HSE06 on r2SCAN geometries predicts that an O atom (bonded to 2 In and 1 Ga; 3.09 Å from the defect) at interstitial H (charge +1; as a hydroxyl; nearest metals Zn at 2.6 Å, Ga at 2.6 Å, Zn at 2.7 Å, In at 2.8 Å and In at 3.2 Å) in amorphous InGaZnO$_4$ quenched at 3 K/ps (remark: such values missed their lab check; a learned potential made the glass; includes a lasting rearrangement of the glass) has a ¹⁷O C_Q of 5.03 MHz.